Ga2IrRu [P4/mmm] was studied in r²SCAN, where its ρ × λ (worst axis) equals 11.1 ×10⁻¹⁶ Ω m².